Formula & Space group & Functional & Result \\
\hline
Ca$_{2}$MgSn$_{8}$ & P4/mmm & r2SCAN & (ρλ)_max (worst transport axis) 15.4 ×10⁻¹⁶ Ω m² \\
Ti$_{6}$AuSb$_{2}$ & P-62m & r2SCAN & (ρλ)_max (worst transport axis) 66.5 ×10⁻¹⁶ Ω m² \\
CaY$_{5}$In$_{4}$ & P4/mmm & r2SCAN & (ρλ)_max (worst transport axis) 65.9 ×10⁻¹⁶ Ω m² \\
ZnHf$_{6}$N$_{3}$ & P2$_{1}$/m & r2SCAN & (ρλ)_max (worst transport axis) 41.0 ×10⁻¹⁶ Ω m² \\
SrPt$_{3}$Si & C2/m & r2SCAN & (ρλ)_max (worst transport axis) 24.7 ×10⁻¹⁶ Ω m² \\
V$_{2}$PdN & Pmmn & r2SCAN & (ρλ)_max (worst transport axis) 45.0 ×10⁻¹⁶ Ω m² \\
Y$_{3}$Cu$_{2}$Ge$_{4}$ & C2/m & r2SCAN & (ρλ)_max (worst transport axis) 38.2 ×10⁻¹⁶ Ω m² \\
Ba3Sr3NbO8 & R-3m & r2SCAN & (ρλ)_max (worst transport axis) 136 ×10⁻¹⁶ Ω m²; charge-current spin polarization P$_{j}$ 42 % \\
YCu$_{2}$Sb$_{2}$O$_{4}$S$_{2}$ & I4/mmm & r2SCAN+rVV10 & (ρλ)_max (worst transport axis) 329 ×10⁻¹⁶ Ω m² \\
LaRhAuSn$_{2}$ & P4/nmm & r2SCAN & (ρλ)_max (worst transport axis) 25.7 ×10⁻¹⁶ Ω m² \\
TaCrPt$_{2}$ & P4/mmm & r2SCAN & (ρλ)_max (worst transport axis) 10.9 ×10⁻¹⁶ Ω m²; charge-current spin polarization P$_{j}$ -44 % \\
CaRh5P2 & Immm & r2SCAN & (ρλ)_max (worst transport axis) 22.8 ×10⁻¹⁶ Ω m² \\
YFe$_{2}$Ga & Pmma & r2SCAN & (ρλ)_max (worst transport axis) 21.4 ×10⁻¹⁶ Ω m²; charge-current spin polarization P$_{j}$ 60 % \\
Sr4PdAu2 & Cm & r2SCAN & (ρλ)_max (worst transport axis) 33.4 ×10⁻¹⁶ Ω m² \\
CrPd$_{8}$Pt$_{2}$ & C2/m & r2SCAN & (ρλ)_max (worst transport axis) 9.70 ×10⁻¹⁶ Ω m²; charge-current spin polarization P$_{j}$ 6 % \\
Tl$_{3}$MnSb$_{2}$Se$_{6}$ & C2/m & r2SCAN+rVV10 & (ρλ)_max (worst transport axis) 46.9 ×10⁻¹⁶ Ω m²; charge-current spin polarization P$_{j}$ 88 % \\
Rb12KO7 & R-3 & r2SCAN+rVV10 & (ρλ)_max (worst transport axis) 427 ×10⁻¹⁶ Ω m²; charge-current spin polarization P$_{j}$ -100 % \\
SrPd$_{3}$Sn & Imma & r2SCAN & (ρλ)_max (worst transport axis) 22.5 ×10⁻¹⁶ Ω m² \\
TiSnS$_{2}$ & P3m1 & r2SCAN+rVV10 & (ρλ)_max (worst transport axis) 23.7 ×10⁻¹⁶ Ω m² \\
HfZr$_{2}$Se$_{4}$ & C2/m & r2SCAN & (ρλ)_max (worst transport axis) 91.3 ×10⁻¹⁶ Ω m² \\
RhPdGe & Pnma & r2SCAN & (ρλ)_max (worst transport axis) 28.7 ×10⁻¹⁶ Ω m² \\
Pd$_{6}$CuZn$_{2}$ & Fmmm & r2SCAN & (ρλ)_max (worst transport axis) 11.3 ×10⁻¹⁶ Ω m² \\
Ni$_{3}$Ir$_{2}$ & R-3m & r2SCAN & (ρλ)_max (worst transport axis) 9.49 ×10⁻¹⁶ Ω m²; charge-current spin polarization P$_{j}$ 14 % \\
Ba$_{2}$Rh$_{2}$Si & C2/c & r2SCAN & (ρλ)_max (worst transport axis) 43.6 ×10⁻¹⁶ Ω m² \\